First-principles data

A sheet of Ge1 O1 was studied in HSEsol, where its CBM depth below vacuum equals 3.08 eV.
Within LDA, MnCl2 (space group P-3m1) (remark: not the ground state) is found to have a maximum site-projected spin moment of 4.745 Bohr magnetons.